DFT results

r2SCAN+rVV10 run on Mn₂HfWO₈ (010) (Cmmm), 10.5-Å-thick slab (remark: not the ground state) finished: magnetic moment = 0.67 μB/atom
HSE06 run on VSnO₄ (100) (I4₁md), 9.8-Å-thick slab finished: magnetic moment = 0.17 μB/atom